gaseous NFCl2⁻, doublet, in loosely held pieces, anion of: dichlorofluoroamine
functional: ωB97X-D3(BJ)
N-F distance: 1.375 Å
shortest N-Cl distance: 1.711 Å

gaseous NFCl, name: chlorofluoronitrogen
functional: ωB97X-D3(BJ)
N-F distance: 1.357 Å
N-Cl distance: 1.683 Å
Cl-N-F angle: 107 degrees

gaseous NFBr⁻, triplet, in loosely held pieces, anion of: bromofluoronitrogen
functional: ωB97X-D3(BJ)
N-F distance: 1.323 Å
N-Br distance: 3.213 Å
Br-N-F angle: 97 degrees

gaseous NF2Cl
functional: PBE0-D3(BJ)
N-F distance (centre to ligand): 1.370 Å
N-Cl distance (centre to ligand): 1.753 Å
intrinsic atomic orbital charge on the central N: 0.29 e
Bader charge on the central N: 0.52 e